First-principles data

When MgHfRh2 (space group Fm-3m) (wavelength: 633, thickness: 10) is calculated with PBEsol, from the optical spectrum, the plasma frequency of the conduction electrons is 3.42 eV.